First-principles data

With r²SCAN+rVV10, we obtain for Pb3O4 [Pbam] a ρ_calc of 9.88 g/cm^3, a formation energy with respect to competing phases of 20 meV/atom and a cohesive energy per atom of 4.14 eV per atom. In the lab, Pb3O4 (tetragonal, P42/mbc) shows a density of 8.92 g/cm³ (298 K) and a cohesive energy of 3.3927 eV per atom (0 K).
Calculations on Rb3ZnF5 [P-43m] with the learned potential PET-MAD, at its own relaxed structure and not DFT's yield a relaxed volume (MLIP only) of 21.63 Å³ per atom, a MLIP formation energy of the MLIP-relaxed structure of -2.800 eV per atom and a distance to the convex hull for the structure optimised solely with a machine-learnt potential of 78 meV/atom.
With r²SCAN+U, we obtain for VReCl6 [P-31m] a ρ_calc of 3.39 g/cm^3.
With r2SCAN, we obtain for VMoB4 [P2_1/m] a ρ_calc of 6.03 g/cm^3, a formation energy with respect to competing phases of 44 meV/atom, a cohesive energy per atom of 6.41 eV per atom and a N(EF) of 0.31 per eV per atom.